Calculated properties

When tetragonal Ta₄CuTe₄Se₄ (space group I4̄m2, No. 119) is calculated with DFT-r2SCAN, the DOS within ~0.4 eV of EF is 0.661 states/eV per atom. When trigonal Ga₃N₂As (space group P3m1, No. 156) is calculated with DFT-HSE06, the DOS within ~0.4 eV of EF is 0.060 states/eV per atom. When orthorhombic La₂Pd₄Ga₃Si (space group C222, No. 21) is calculated with r2SCAN+rVV10, the DOS within ~0.4 eV of EF is 0.549 states/eV per atom. When Ta substituting for Ti (next to 4 Al and 8 Co) in Ti2NbCo6Al3 (space group Pmm2) (1 in 8) is calculated with DFT-r2SCAN, the DOS within ~0.4 eV of EF is 0.713 states/eV per atom. When Be on the As site (BeAs) in cubic Cu₃AsS₄ (space group P4̄3m, No. 215) (1 in 4) is calculated with HISS, the DOS within ~0.4 eV of EF is 0.364 states/eV per atom. We ran vdW-DF2 on La5As4Bi (space group R-3m) and found that its DOS within ~0.4 eV of EF is 0.203 states/eV per atom. When HfAuAg (space group I4mm) is calculated with r2SCAN+rVV10, the DOS within ~0.4 eV of EF is 0.440 states/eV per atom. We ran vdW-DF-C09 on orthorhombic Ti₂In₂AgAl₃ (space group Pmmm, No. 47) and found that its DOS within ~0.4 eV of EF is 0.424 states/eV per atom. When a neutral missing Sn atom (VSn) in hexagonal ScNiSn (space group P6̄2m, No. 189) (27-atom cell) is calculated with DFT-HSE06, the DOS within ~0.4 eV of EF is 0.351 states/eV per atom. When a neutral missing Ti atom (VTi) in tetragonal TiAlN (space group I4̄m2, No. 119) (30-atom cell) is calculated with DFT-HSE06 (remark: doubtful: the average over energy may be far from the value at the Fermi level itself, and can even change the other way), the DOS within ~0.4 eV of EF is 0.343 states/eV per atom. When Zr substituting for Y (next to 3 P and 3 Te) in Y8P3Te4Se (space group R-3m) (1 in 16) is calculated with optB88-vdW, the DOS within ~0.4 eV of EF is 0.387 states/eV per atom. When a neutral missing Ga atom (VGa) (8-fold site) in hexagonal SrAu₆Ga₄ (space group P6̄m2, No. 187) (33-atom cell) is calculated with DFT-r2SCAN, the DOS within ~0.4 eV of EF is 0.334 states/eV per atom. We ran DFT-r2SCAN on neutral B in an interstitial position (Bᵢ) in trigonal Ta₂NbMoCo₈ (space group P3m1, No. 156) (36-atom cell) and found that its DOS within ~0.4 eV of EF is 1.068 states/eV per atom, its electron spin polarization in an energy window around EF is -23.83 % and its maximum local spin moment is 1.823 μ_B. We ran HSEsol on a neutral Au vacancy in Ba2AuSi (space group R3m) (28-atom cell) and found that its DOS within ~0.4 eV of EF is 0.562 states/eV per atom. When a neutral missing Ba atom (VBa) (next to 3 Au) in tetragonal Ba₈Au₅Ag (space group I4̄, No. 82) (28-atom cell) is calculated with DFT-PBEsol, the DOS within ~0.4 eV of EF is 0.737 states/eV per atom. We ran rev-vdW-DF2 on 3R-NbSe₂ and found that its DOS within ~0.4 eV of EF is 0.742 states/eV per atom.